First-principles data

According to revTPSS, HfTaGaC (P-3m1) (remark: doubtful: it includes the strain energy of another functional's geometry) has a ΔH_f of -0.75 eV/atom. According to LDA, Mn2 Ni1 Sr1 (R3m, #160) (remark: not the ground state; doubtful: it includes the strain energy of another functional's geometry) has a ΔH_f of 0.67 eV/atom. At the r2SCAN level, Ge1 Si5 Ta2 W1 (C2, #5) shows a ΔH_f of -0.31 eV/atom. At the r2SCAN level, Ag1 Cu1 Se4 Si1 Zn1 (I-4, #82) shows a ΔH_f of -0.45 eV/atom. At the mBEEF level, Ag1 S1 Sb1 Se2 (Cmc2₁, #36) shows a ΔH_f of 0.02 eV/atom. According to PET-OMat-S (machine-learned potential), Ca1 La1 (P-6m2, #187) has a ΔH_f of 0.07 eV/atom. At the SCAN+rVV10 level, Al1 La1 Pt1 Si2 (I4mm, #107) shows a ΔH_f of -0.98 eV/atom. At the PBEsol level, Mg1 S1 Sb1 (Pmn2₁, #31) shows a ΔH_f of -0.60 eV/atom. According to AM05, Au1 Cd1 Zr2 (P4mm, #99) has a ΔH_f of -0.32 eV/atom. According to HSE06, Ga2Se3 (I41md) has a ΔH_f of -0.71 eV/atom. Measurements on Ga2Se3 (cubic, F-43m) find a formation enthalpy of -408.8 kJ/mol (298 K). According to HSE06, PdAg (P-6m2) has a ΔH_f of -0.10 eV/atom. At the PBEsol level, Mo1 Rh6 W1 (P-6m2, #187) shows a ΔH_f of -0.29 eV/atom. At the r2SCAN+D3(BJ) level, Ti6Al3CN2 (C2/m) shows a ΔH_f of -1.11 eV/atom. At the PBEsol level, Mo3 Nb2 Pt1 Ta2 (Pmmm, #47) shows a ΔH_f of -0.26 eV/atom. At the PBEsol level, KN3 (P4/mmm) shows a ΔH_f of -0.20 eV/atom. In experiments on KN3 (I4/mcm), the formation enthalpy is -0.33 kcal/mol. According to r2SCAN, C1 Pb1 Si8 (R3m, #160) has a ΔH_f of 0.37 eV/atom.